Computed values

1. HF2⁻ attack on Si(SiH3)3–Cl (molecular model of silicon after a halogen etch) in water with rupture of the Si–Cl bond, 1 M etchant, 4 more waters treated explicitly, associative channel: LC-ωPBE-D3(BJ)/SMD//B3LYP-D4 (remark: this method missed its lab check; rough, as its top isn't a saddle) Gibbs energy of activation at 25 °C taken as the largest increase from the reactants or any preceding minimum 29.4 kJ/mol, log10 of the per-bond transition state theory rate in s⁻¹ at 25 °C in 1 M etchant 7.6